Simulation summary

Task: estimate the r2SCAN+U result for monoclinic NaCrF4 [P2_1/c].
Answer: magnetic moment 0.00 μB/atom

Q: What does DFT (r2SCAN) give for cubic Sr3BiN [Pm-3m]?
A: The bulk elastic modulus is 48 GPa.